First-principles data

tetragonal SrTiO3 [I4/mcm], Ir on Ti's site, charge +2, spin 3/2, about C1 symmetry, nucleus: O with 1 Ir at 1.89 Å, 1 Ti at 2.12 Å and 2 Sr at 2.67 to 2.77 Å, 1.89 Å from the atom with the most spin, mean of 2 alike by HSE (remark: some of the distortion may be the host's own) → PAW-sphere p spin population of the atom 0.173 electrons
anatase TiO2 with 1 S for O in 16 formula units, stress-free, space group P1, the ideal anatase cell's axes a ≤ b by GGA-PBEsol (remark: not checked against measurements; functionals give different space groups; includes local shifts around the defects) → mean polar displacement Δ_Ti along a 0.043 Å, average polar shift of Ti in the b direction 0.006 Å, mean Ti polar displacement ⟨u_c⟩ 0.001 Å
H_i near the interface between amorphous SiO2 and β-Ga2O3(-201), 5.2 Å into the β-Ga2O3 from interface 2, bonded to 1 O at charge +1, bonded to 2 Ga at charge -1 by HSE (remark: one site in one model; its depth differs with its charge; this method missed its lab check; includes rebonding) → mass-weighted displacement ΔQ between charge states +1 and -1 5.9 amu^½ Å
bare Cu(111) slab, Cl atom (in BCl2; bonded to B) of the adsorbed product of the step BCl3 → BCl2* + Cl*, adsorbate coverage of 1.14 per nm² by RPBE ΔSCF on r2SCAN+rVV10 geometries (remark: not checked against measurements; the product may have lower forms) → Cl 2p3/2 BE shift (after adding the work function of the surface without adsorbates, reference: Cl attached to B in BCl3 vapor) -3.15 eV
Ge-site vacancy close to the SiO2/Si0.25Ge0.75(001) interface with relaxed Si0.25Ge0.75, at a depth of 3.3 Å in the Si0.25Ge0.75 from interface 2, with 3 Ge + 1 Si as nearest neighbors by TASK (remark: one site in one model; one charge is only metastable; a nearby site is lower; a lower state of another sort isn't counted; the same calculation in HSE06 missed its lab check) → +1/0 trap level above the Si0.25Ge0.75 valence band edge -0.37 eV, -2/-3 trap level above the Si0.25Ge0.75 valence band edge 1.12 eV
organosilicate glass (SiCOH) with one methyl group to three Si (modelled as Si30C10O55H30), reaction Si-O + HBr → Si-Br + H-O of one molecule with one Si-O bond, mean over 3 typical bonds by r2SCAN on r2SCAN+rVV10 geometries (remark: barely checked against measurements; the glass is a bond-switching model; probably about 0.2 eV too low, to judge by coupled cluster on molecules; at some sites the attacked bond doesn't fully break; at some sites a higher saddle may lie on the way) → transition state energy E_TS (referenced to the free gas and pristine glass) 1.81 eV, energy barrier relative to the most stable pre-reaction complex at the bond 1.69 eV
amorphous In-Zn oxide (In:Zn = 2:1), O atom (of a hydroxyl; neighbours Zn at 2.00 Å (which has 4 O), In at 2.32 Å (6 O), In at 2.46 Å (6 O); H at 0.969 Å; 0.97 Å from the defect) at an O vacancy holding two H (charge +2; as one H on metal and a hydroxyl; the missing O was bonded to 1 In and 2 Zn; nearest metals Zn at 1.7 Å, In at 2.1 Å, Zn at 2.5 Å, In at 3.4 Å and In at 3.5 Å) by r²SCAN (remark: such values missed their lab check; a learned potential made the glass) → ¹⁷O quadrupole coupling C_Q (eQV_zz/h) -6.13 MHz, asymmetry parameter η of the electric field gradient tensor 0.44
OH-terminated α-cristobalite SiO2(101) with 4.9 single Si-OH groups per nm², band of the O-H stretch of OH bonded to Hf and Si (one mode per cell) at the reacting site after the step O-H* + HfCp(NMe2)3 → O-Hf(NMe2)3* + CpH, simulation cell of 1.6 nm² by rev-vdW-DF2 (remark: not checked against measurements; the product may have lower forms) → IR intensity per cell with the field normal to the surface 4.5 km/mol
bare RuO2(110), ordered monolayer of the alcohol C12H26O (R-OH → RO* + H*, R = dodecyl, H* on a surface anion), 5.1 molecules per nm², 2 per cell by rev-vdW-DF2 (remark: not checked against measurements; r2SCAN+rVV10's magnetism here may be an artefact) → work function of the unfunctionalized surface 5.70 eV
CH3CH2I* → C2H5* + I* on Rh(111) precovered with 9.9 CO/nm², A = 1.01 nm² by optB88-vdW//rev-vdW-DF2 (remark: the same calculation in rev-vdW-DF2 missed its lab check on clean surfaces' barriers) → forward barrier E_a,fwd, referenced to the adsorbed reactant 0.93 eV, E_TS − E(separately adsorbed products) 1.03 eV, transition-state destabilization relative to the clean surface, both energies referenced to the gas (positive = less stable) 0.92 eV
NiCl2(10-14) with one added NiCl2 unit, reaction Ni(OCH3)* + Cl* → NiCl(OCH3)(g) at the added Ni atom (originally bonded to 4 Cl), 1.44 nm² cell by rev-vdW-DF2//r2SCAN+rVV10 (remark: not checked against measurements; its electronic state is in doubt) → E_des of the etch product 1.26 eV
a-InGaZnO (In:Ga:Zn = 1:2:1), Ga atom (neighbours O at 1.79, 1.80, 1.88 and 1.90 Å; nearest metal Ga at 3.12 Å; 2.42 Å from the defect) at interstitial H (charge +1; as a hydroxyl; nearest metals Ga at 2.4 Å, Ga at 2.5 Å, Zn at 2.9 Å, In at 3.1 Å and Ga at 3.2 Å) by LAK ΔSCF on r2SCAN geometries (remark: not checked against measurements; a learned potential made the glass; without the cell's charged background, about 0.2 eV higher per unit of positive charge) → Ga 2p BE shift vs. mean Ga BE of the defect-free film 0.33 eV
monoclinic HfO2 [P21/c], S on O's site next to S on O's site, charge 0, on the O site with 3 Hf at 2.04 to 2.14 Å, atom: Hf with 5 O at 2.07 to 2.31 Å and 2 S at 2.39 to 2.43 Å, 2.4 Å from the defect by r²SCAN → ground-state Bader charge of Hf 2.44 e, Bader charge difference Δq of Hf (defective minus pristine crystal) -0.21 e
amorphous SiO2 (OH/Si = 1/6, modeled as Si36O75H6), reaction Si-O + HBr → Si-Br + H-O of one molecule with one Si-O bond, at a typical Si–O–Si linkage of 172°, breaking bond 1.59 Å, target Si bonded to 4 O, leaving O to 2 Si by PBE0-D3(BJ) on r2SCAN+rVV10 geometries (remark: the glass is a bond-switching model; the attacked bond doesn't fully break) → calculated zone-centre energy gap of the cell at the reaction's saddle point 6.36 eV, calculated band gap E_g of the simulation cell (Γ point, product) 6.75 eV
CuBr surface with (110) orientation, reaction Cu(py)2* + Br* → Cu vacancy + CuBr(py)2(g) (py = pyridine) at a top Cu atom (originally bonded to 3 Br), cell area 1.78 nm² by rev-vdW-DF2//r2SCAN+rVV10 (remark: not checked against measurements; the whole slab distorted, so it may not be the real surface) → E_des of the etch product 1.85 eV
rutile SnO2, complex of substitutional niobium on the tin site and substitutional aluminum on the tin site, charge +1, spin 1/2, about Cs symmetry, nucleus: Nb with 6 O at 1.89 to 2.08 Å, part of the defect, 4.69 Å from the atom with the most spin by PBEsol on HSE06 geometries (remark: transition-metal guests' couplings missed their lab check) → isotropic HFCC of niobium-93 -1.23 MHz, anisotropic hyperfine constant b of ⁹³Nb (A∥ = a + 2b) 0.10 MHz